Computed values

TmP (Fm-3m)
functional: r2SCAN
interband ε2 (0.5 eV): 1.1
interband ε2 (0.75 eV): 0.42
interband ε2 (1 eV): 6.2
interband ε2 (1.25 eV): 10
interband ε2 (1.5 eV): 11
interband ε2 (2 eV): 10

Rh6AuGa5 (Cmmm)
functional: r2SCAN
interband ε2 (3 eV): 14
interband ε2 (5 eV): 5.4

CrNi₆Ga (#123)
functional: r2SCAN
interband ε2 (0.5 eV): 49
interband ε2 (0.75 eV): 59
interband ε2 (1 eV): 69
interband ε2 (1.25 eV): 58
interband ε2 (1.5 eV): 44
interband ε2 (2 eV): 31

Sc₅AgGa₂ (#140)
functional: r2SCAN
interband ε2 (0.5 eV): 78
interband ε2 (0.75 eV): 49
interband ε2 (1 eV): 45
interband ε2 (1.25 eV): 31
interband ε2 (1.5 eV): 21
interband ε2 (2 eV): 9.7

MnNiSi (#189)
functional: r2SCAN
interband ε2 (0.5 eV): 41
interband ε2 (0.75 eV): 32
interband ε2 (1 eV): 34
interband ε2 (1.25 eV): 36
interband ε2 (1.5 eV): 27
interband ε2 (2 eV): 16

Ti8Al4CO3 (P-3m1)
functional: r2SCAN
interband ε2 (3 eV): 12
interband ε2 (5 eV): 12

FeCuAl₂ (#123)
functional: r2SCAN
interband ε2 (0.5 eV): 33
interband ε2 (0.75 eV): 23
interband ε2 (1 eV): 21
interband ε2 (1.25 eV): 21
interband ε2 (1.5 eV): 21
interband ε2 (2 eV): 16

ordered YMg₀.₇₅Cd₀.₂₅ (#123)
functional: r2SCAN
interband ε2 (3 eV): 9.9
interband ε2 (5 eV): 6.0

ScTiIrGa (#99)
functional: r2SCAN
interband ε2 (3 eV): 14
interband ε2 (5 eV): 12

ScRh₅Al₄ (#123)
functional: r2SCAN
interband ε2 (0.5 eV): 41
interband ε2 (0.75 eV): 35
interband ε2 (1 eV): 30
interband ε2 (1.25 eV): 25
interband ε2 (1.5 eV): 19
interband ε2 (2 eV): 15

Y6SiTe5 (C2/m)
functional: r2SCAN+rVV10
interband ε2 (3 eV): 5.6
interband ε2 (5 eV): 8.9

Chevrel MgMo₆S₈
functional: r2SCAN
interband ε2 (0.5 eV): 14
interband ε2 (0.75 eV): 4.3
interband ε2 (1 eV): 3.4
interband ε2 (1.25 eV): 3.7
interband ε2 (1.5 eV): 2.3
interband ε2 (2 eV): 16

Pd12ZnAl3 (P4/mmm)
functional: r2SCAN
interband ε2 (3 eV): 12
interband ε2 (5 eV): 5.8

Ti₅VC₄ (#12)
functional: r2SCAN
interband ε2 (0.5 eV): 69
interband ε2 (0.75 eV): 49
interband ε2 (1 eV): 32
interband ε2 (1.25 eV): 24
interband ε2 (1.5 eV): 24
interband ε2 (2 eV): 16

Nb₅Ge₂As (#140)
functional: r2SCAN
interband ε2 (0.5 eV): 80
interband ε2 (0.75 eV): 51
interband ε2 (1 eV): 33
interband ε2 (1.25 eV): 25
interband ε2 (1.5 eV): 20
interband ε2 (2 eV): 18

Cr₃AlC (#221)
functional: r2SCAN
interband ε2 (0.5 eV): 5.5
interband ε2 (0.75 eV): 18
interband ε2 (1 eV): 13
interband ε2 (1.25 eV): 9.2
interband ε2 (1.5 eV): 22
interband ε2 (2 eV): 20

YPt₃Si (#107)
functional: r2SCAN
interband ε2 (3 eV): 12
interband ε2 (5 eV): 6.4

ordered In₀.₅Ga₀.₅O (#166)
functional: r2SCAN
interband ε2 (3 eV): 6.4
interband ε2 (5 eV): 3.1

Ba₂Pt₃AuZn₄ (#115)
functional: r2SCAN
interband ε2 (0.5 eV): 58
interband ε2 (0.75 eV): 48
interband ε2 (1 eV): 37
interband ε2 (1.25 eV): 29
interband ε2 (1.5 eV): 26
interband ε2 (2 eV): 13

BaLa₂YRu (#123)
functional: r2SCAN
interband ε2 (0.5 eV): 58
interband ε2 (0.75 eV): 40
interband ε2 (1 eV): 28
interband ε2 (1.25 eV): 23
interband ε2 (1.5 eV): 18
interband ε2 (2 eV): 18

Sc₄SnBiN₂ (#187)
functional: r2SCAN
interband ε2 (0.5 eV): 38
interband ε2 (0.75 eV): 52
interband ε2 (1 eV): 43
interband ε2 (1.25 eV): 31
interband ε2 (1.5 eV): 15
interband ε2 (2 eV): 12

Li₂SrCu₂As₂ (#166)
functional: r2SCAN
interband ε2 (3 eV): 9.4
interband ε2 (5 eV): 7.5

NiRh2Pd (P4/mmm)
functional: r2SCAN
interband ε2 (0.5 eV): 84
interband ε2 (0.75 eV): 70
interband ε2 (1 eV): 57
interband ε2 (1.25 eV): 48
interband ε2 (1.5 eV): 40
interband ε2 (2 eV): 25

Ca₃NiIn₃Ge₂ (#189)
functional: r2SCAN
interband ε2 (3 eV): 16
interband ε2 (5 eV): 5.4

BaAu₂Al₂ (#139)
functional: r2SCAN
interband ε2 (0.5 eV): 22
interband ε2 (0.75 eV): 14
interband ε2 (1 eV): 13
interband ε2 (1.25 eV): 19
interband ε2 (1.5 eV): 19
interband ε2 (2 eV): 24

BaRhIn₆ (#123)
functional: r2SCAN
interband ε2 (3 eV): 12
interband ε2 (5 eV): 5.1

Ti₂V₂C₃ (#12)
functional: r2SCAN
interband ε2 (3 eV): 13
interband ε2 (5 eV): 12

LaIn₂Ga₂ (#139)
functional: r2SCAN
interband ε2 (3 eV): 18
interband ε2 (5 eV): 5.6

Ag₆CrSiO₈ (#141)
functional: r2SCAN
interband ε2 (3 eV): 6.3
interband ε2 (5 eV): 3.6

Zr₄AuC₃ (#194)
functional: r2SCAN
interband ε2 (3 eV): 13
interband ε2 (5 eV): 7.9

MnRuRhSi (#216)
functional: r2SCAN
interband ε2 (0.5 eV): 46
interband ε2 (0.75 eV): 25
interband ε2 (1 eV): 20
interband ε2 (1.25 eV): 24
interband ε2 (1.5 eV): 25
interband ε2 (2 eV): 21

BaSr2RhIn (P4/mmm)
functional: r2SCAN
interband ε2 (3 eV): 8.3
interband ε2 (5 eV): 4.1